We ran RPBE-D3//r2SCAN+rVV10 on NO on α-cristobalite SiO$_{2}$(101) with 2.4 trimethylsiloxy and 2.4 OH groups per nm² (coverage 0.61 per nm², reacted: CH3NO (with CH3 from the surface, on Si)) (remark: not checked against measurements; one of several forms of this termination; other products may be lower) and found that its reactive adsorption energy from the gas (negative if exothermic) is -0.77 eV.
When an In atom (bonded to 5 O; 2.99 Å from the defect) at interstitial H (charge -1; as a hydroxyl; nearest metals In at 2.3 Å, In at 2.6 Å, In at 2.7 Å, In at 2.8 Å and In at 3.0 Å) in amorphous In2O3 is calculated with HSE06 on r2SCAN geometries (remark: such values missed their lab check, which had only other elements; a learned potential made the glass; it may ionize in a larger cell; metals trap two of the electrons, and in HSE06 such forms are almost never as stable as charge +1; includes a lasting rearrangement of the glass), the quadrupole coupling C_Q of ¹¹⁵In is 198 MHz.
When 3C-SiC (F-43m) with Bi on 6.25% of the C sites (3.0×10²¹ cm⁻³) (periodic array of neutral dopants, at the undoped r2SCAN lattice, no spin-orbit coupling) is calculated with DFT-r2SCAN (remark: not checked against measurements), the spectral weight kept by the unfolded band (at the Fermi surface) is 64 %, the share of the band on Bi (at the Fermi surface) is 9.5 % and the share of the band on the replaced atom before doping (at the Fermi surface) is 1.5 %.
When the reaction step from RuCl2(CO)3* and Zn(C2H5)* to Zn(C2H5)Cl* and RuCl(CO)3* on the Ru(0001) facet is calculated with optB88-vdW//rev-vdW-DF2 (remark: the same calculation in rev-vdW-DF2 missed its lab check; only an estimate, as no saddle converged; a reactant or product has no intact minimum), the activation barrier from the separately adsorbed reactants is 0.99 eV.
When the gas-phase dissociation GeH2(OMe)2⁺ → GeH2(OMe)⁺ + OCH3 is calculated with ωB97M-V//ωB97X-D3(BJ) (remark: not checked against measurements), the dissociation energy at 0 K is 1.60 eV.
When a free-standing (110) slab of tetragonal (P42/nmc) HfO$_{2}$ with 12 cation layers (Miller indices referred to a 3.6 × 3.6 × 5.2 Å cell, clean surface) is calculated with r2SCAN+rVV10 (remark: not checked against measurements; it may have no barrier to the lower form; only metastable; the k-mesh can miss a band edge), the ionisation energy (mean of both faces) is 7.58 eV, the electron affinity (mean of both faces) is 3.26 eV and the calculated band gap (counting any surface states) is 4.31 eV.
When the etch step (*Si)3Si(CH3) + H2O(g) → (*Si)2Si(CH3)(OH) + *SiH (H2O breaking the Si-Si back bond) on Si(111), with one CH3 on each top Si atom (1.15 nm² cell) is calculated with r2SCAN+rVV10 (remark: not checked against measurements), the adsorption energy before reaction (negative if bound) is -0.13 eV and the reaction energy (from the separated reactants to the product) is 0.72 eV.
We ran ωB97M-V/SMD//B3LYP-D4 with no outer waters on aqueous [Sn(SO4)(OH)2(H2O)3] (octahedral, singlet, ligand bound by 1 sulfuryl O; ligand, in any protonation state: sulfate) and found that its HOMO energy is -10.422 eV, its LUMO energy (may be a diffuse state) is 0.028 eV, its continuum solvation energy is -260.4 kJ/mol and its dipole moment is 19.34 D.
We ran ωB97X-D3(BJ) on the reaction of SiHCl$_{3}$ with HI to form SiCl$_{3}$I and H$_{2}$ in the gas phase and found that its Si-H distance (reacting bond in the first reactant) is 1.47 Å, its Si-H Mayer bond order (reacting bond in the first reactant) is 0.94, its Hirshfeld charge on the Si in the first reactant is 0.35 e, its H-I distance (reacting bond in the second reactant) is 1.61 Å and its H-I Mayer bond order (reacting bond in the second reactant) is 0.99.
We ran r2SCAN-D4//ωB97X-D3(BJ) on the gas-phase dissociative ionization e⁻ + SiF3(acac) → SiF3⁺ + acac + 2 e⁻ (acac: acetylacetonato) (remark: not checked against measurements) and found that its thermochemical threshold energy at 0 K is 13.84 eV.
When Mg at the Σ11 [1-10] symmetric tilt grain boundary with (113) boundary plane in fcc Ir (substitutional at Ir site, 2.72 solute atoms/nm²) is calculated with LAK + Landauer transport (remark: the same calculation in r2SCAN missed its lab check on pure metals' clean boundaries; may not be converged), the specific resistance added to the clean boundary's is 0.34 fΩ m², the specific resistance is 0.638 fΩ m², the mean electron reflection probability is 56.1 % and the Landauer conductance per area is 0.8794 ×10¹⁵ S/m².
We ran rev-vdW-DF2 on the (112) slab of tetragonal MoSi$_{2}$ with one Rh atom substituted at the Mo site 3.1 Å below its Si-terminated surface and found that its height of Rh above the clean surface's top atoms is -3.16 Å, its displacement of Rh from the lattice site is 0.09 Å, its distance from Rh to the nearest Si is 2.55 Å, its Bader charge of Rh is -0.78 e and its largest displacement of a host atom is 0.23 Å.
We ran r2SCAN+rVV10 on In(NMe2)3 adsorbed on bare amorphous InGaZnO4 (coverage 0.86 per nm², intact) (remark: one small patch, and a learned potential made the glass) and found that its deformation energy of the surface is 1.55 eV, its deformation energy of the adsorbate is 1.99 eV, its interaction energy of the deformed adsorbate and surface is -8.30 eV and its nonlocal dispersion term of the adsorption energy is -0.95 eV.
When the gas-phase reaction TiI4 + H2S → TiI3(SH) + HI is calculated with CCSD(T)//PBE0-D3(BJ) (remark: not checked against measurements; the barrier from the reactants' complex may be much higher), the activation enthalpy at 298 K (one step, from separated reactants) is 90.3 kJ/mol.
We ran DFT-r2SCAN on the point defect Na$_{\mathrm{Ga}}$ in zinc blende GaAs (space group F-43m, cubic) (net charge -2 e) and found that its on-site force constant of Na (in any direction) is 5.6 eV/Å².
We ran r2SCAN-D4//ωB97X-D3(BJ) on the gas-phase dissociation InMe2I → InMeI + CH3 (remark: not checked against measurements) and found that its bond dissociation energy at 0 K is 2.33 eV.
When an O atom (bonded to 1 In and 2 Ga; 3.52 Å from the defect) at an O vacancy (charge +2; the missing O was bonded to 3 Ga; nearest metals Ga at 1.7 Å, Ga at 2.1 Å, Ga at 2.2 Å, Ga at 2.4 Å and Ga at 3.2 Å) in indium gallium oxide (amorphous, 1 In per 5 Ga) is calculated with HSE06 on r2SCAN geometries (remark: such values missed their lab check; a learned potential made the glass), the quadrupole coupling C_Q of ¹⁷O is -5.25 MHz.
When gaseous Se(SiH3)⁺ (triplet, cation of: (silyl)selenium) is calculated with PBE0-D3(BJ)//ωB97X-D3(BJ) (remark: the singlet is spin-contaminated, so the true gap is probably about twice this), the electronic energy of the singlet relative to the triplet is 0.39 eV.
We ran r2SCAN+rVV10 on SiH$_{4}$ adsorbate on a bare α-MoO$_{3}$(010) slab (intact molecule, surface coverage 0.77 nm^-2) (remark: not checked against measurements; at best metastable, as a reacted form is lower in r2SCAN+rVV10) and found that its adsorption energy (negative if bound) is -0.20 eV.
When the band of the N-H stretch of hydrogen-bonded NH2 bonded to Mo and Si (one mode per cell) at the reacting site after the step Mo(CO)6 → Mo(CO)5* + CO on β-phase Si$_{3}$N$_{4}$ (0001) surface with areal densities of 6.0 NH$_{2}$/nm² and 6.0 NH/nm² (1.5 nm² per periodic cell) is calculated with r2SCAN+rVV10 (remark: such values missed their lab check in r2SCAN+rVV10; the product may have lower forms), the harmonic wavenumber is 3323 cm-1 and the harmonic wavenumber with D in place of H is 2413 cm-1.
When the reaction SiCl4(g) → SiCl3* + Cl* (dissociative adsorption) at the two atoms of one dimer (bare Ge and bare Ge) on H-terminated Si(001)-(2×1) except at the reaction site (in-plane supercell area 2.36 nm²) is calculated with HSE06-D3(BJ)//r2SCAN+rVV10 (remark: r2SCAN+rVV10 missed its lab check on barriers), the activation barrier (from the adsorbed state) is 0.52 eV, the transition-state energy (relative to the separated reactants) is -0.07 eV, the reverse barrier is 2.01 eV and the overall barrier (largest rise from any state to a later one) is 0.52 eV.
When the K + Xe system (two neutral atoms in free space) (state: lowest found, energy reference: free atoms) is calculated with scalar-relativistic r2SCAN (remark: not checked against measurements), the interaction energy (0.25 Å apart) is 10513.1 eV, the interaction energy (0.3 Å apart) is 6869.4 eV, the interaction energy (0.35 Å apart) is 4637.3 eV, the interaction energy (0.4 Å apart) is 3264.1 eV, the interaction energy (0.45 Å apart) is 2382.5 eV and the interaction energy (0.5 Å apart) is 1790.2 eV.
When the gas-phase dissociation GaOBr → GaO + Br is calculated with ωB97M-V//ωB97X-D3(BJ) (remark: not checked against measurements), the bond dissociation energy at 0 K is 2.99 eV.
We ran DFT-r2SCAN on Li_i at the (11-20) prismatic stacking fault (PSF) in hexagonal GaN (space group P6$_{3}$mc, hexagonal) (1/2[1-101] shift, net charge +1 in units of the elementary charge) (remark: not checked against measurements) and found that its segregation energy (on the lowest site in the fault, negative if bound) is -0.911 eV.